crystal & space group & case & method & CBM effective mass [m_0] \\
\hline
CaPb3Ge2O8 & C2 & -0.5% uniaxial strain along [010] & DFT-HSE06 & 1.21 \\